First-principles data

DFT-PBEsol gives Ti2CN (110) in P4/mmm, #123 (slab thickness = 4.2 Å) a near-Fermi-level density of states (DOS, window half-width ≈ 0.2 eV) of 0.375 states/eV per atom.

optB88-vdW predicts that ordered Ta0.5Nb0.5Cr2 in P6_3mc, #186 has a calculated energy gap of 0.0 eV.

DFT (LDA) gives the (11-20) surface of SiTiN2 in R-3m (4.2 Å film) an electron work function of 4.3 eV.

DFT (LDA) gives TaMoC2 (tantalum molybdenum carbide) in P-6m2, #187 a length of lattice vector a of 2.930 Å and a c of 5.634 Å.

DFT-PBE gives a (010)-oriented surface of PtPdSi2 (platinum palladium silicide) in P2_1/m, #11 (slab thickness = 7.2 Å) a near-Fermi-level density of states (DOS, window half-width ≈ 0.2 eV) of 0.367 states/eV per atom.

SevenNet-l3i5 (machine-learned potential) gives a neutral Se monovacancy in sulvanite-type Cu3TaSe4 (32-atom supercell, elemental reference states) an E_f of 2.8 eV.

Experimentally, bulk CoFe (phase not stated) has a band gap of 0 eV (metallic, no gap). DFT (LDA) gives a (11-20)-oriented surface of Co-Fe compound CoFe in P-6m2, #187 (slab thickness = 4.9 Å) (remark: doubtful) a calculated energy gap of 0.0 eV.

DFT-PBE predicts that a (0001)-oriented surface of V-Mn compound V2Mn in P-3m1, #164 (slab thickness = 5.2 Å) (remark: doubtful) has a surface energy γ of 2.8 J m-2.